Calculated properties

Crystal & Symmetry & System & Functional & Result \\
\hline
Li2TlCa4InO8 & No. 107 & gap: HSE06, wavelength: 589, thickness: 500 & r2SCAN+rVV10 with independent particles and HSE06's gap & spread of the absorption onset energy E_onset between polarisations 0.33 eV; α at λ = 589 nm 2.22 per μm; maximum theoretical power conversion efficiency (PCE) of a solar absorber layer 500 nm thick 17.5 %; ε∞ (IPA) 4.45 \\
tungsten dinitride & No. 181 & gap: own, wavelength: 1000, thickness: 500 & r2SCAN with independent particles and r2SCANh's gap & spread of the absorption onset energy E_onset between polarisations 0.07 eV; α at λ = 1000 nm 0.00 per μm; maximum theoretical power conversion efficiency (PCE) of a solar absorber layer 500 nm thick 20.9 %; ε∞ (IPA) 8.07 \\
ScIn7O12 & No. 148 & gap: HSE06, wavelength: 589, thickness: 500 & r2SCAN with independent particles and HSE06's gap & spread of the absorption onset energy E_onset between polarisations 0.03 eV; α at λ = 589 nm 0.00 per μm; maximum theoretical power conversion efficiency (PCE) of a solar absorber layer 500 nm thick 1.8 %; ε∞ (IPA) 4.04; Abbe coefficient 22.9 \\
pyrochlore Hg2Ta2O7 & - & gap: HSE06, wavelength: 589, thickness: 500 & r2SCAN with independent particles and HSE06's gap & spread of the absorption onset energy E_onset between polarisations 0.00 eV; α at λ = 589 nm 0.00 per μm; maximum theoretical power conversion efficiency (PCE) of a solar absorber layer 500 nm thick 6.2 %; ε∞ (IPA) 5.39 \\
Li11CuZr4Nb4Te8O48 & No. 1 & gap: HSE06, wavelength: 589, thickness: 500 & r2SCAN with independent particles and HSE06's gap & spread of the absorption onset energy E_onset between polarisations 0.29 eV; α at λ = 589 nm 0.44 per μm; maximum theoretical power conversion efficiency (PCE) of a solar absorber layer 500 nm thick 15.9 %; ε∞ (IPA) 4.15 \\
AgAl23Sn12Te12 & P1 & gap: own, wavelength: 1550, thickness: 500 & r2SCAN with independent particles and HSEsol's gap & spread of the absorption onset energy E_onset between polarisations 0.08 eV; α at λ = 1550 nm 0.78 per μm; maximum theoretical power conversion efficiency (PCE) of a solar absorber layer 500 nm thick 18.7 %; ε∞ (IPA) 11.94 \\
Na3GaSiO5 & Pna21 & gap: HSE06, wavelength: 589, thickness: 500 & r2SCAN with independent particles and HSE06's gap & spread of the absorption onset energy E_onset between polarisations 0.30 eV; α at λ = 589 nm 0.00 per μm; maximum theoretical power conversion efficiency (PCE) of a solar absorber layer 500 nm thick 0.0 %; ε∞ (IPA) 2.51; Abbe coefficient 49.0 \\
AuRhS2 & No. 166 & gap: HSE06, wavelength: 589, thickness: 500 & r2SCAN+rVV10 with independent particles and HSE06's gap & spread of the absorption onset energy E_onset between polarisations 0.00 eV; α at λ = 589 nm 0.00 per μm; maximum theoretical power conversion efficiency (PCE) of a solar absorber layer 500 nm thick 10.0 %; ε∞ (IPA) 10.68 \\